Task: estimate the r²SCAN+rVV10 result for a neutral Al atom on In's site in clean InAs(001)-β2(2×4) (surface supercell of 2.96 nm²).
Answer: mean length of the Al atom's bonds to the host (in the second atomic layer (a fourfold site)) 2.53 Å, mean length of the Al atom's bonds to the host (in the second atomic layer (a threefold site)) 2.44 Å, average bond length between Al and its host neighbors in the fourth atomic layer 2.47 Å and mean distance from aluminum in the sixth atomic layer to its bonded host neighbours 2.47 Å

Task: estimate the r²SCAN+rVV10 result for a neutral Al atom on Ge's site in Ge(001)-(2×1):Cl (surface supercell of 1.28 nm²).
Answer: ⟨d(Al–host)⟩ for the bonds of Al in the top atomic layer 2.53 Å, mean Al–host bond length d_avg at a site in the second atomic layer 2.48 Å, mean Al–host bond length in the third atomic layer (between the dimer rows) 2.47 Å, average length of the Al–host bonds in the third atomic layer, directly beneath a dimer row 2.46 Å, mean Al–host bond length in the fourth atomic layer (between the dimer rows) 2.47 Å and ⟨d(Al–host)⟩, layer 4, under a dimer row 2.44 Å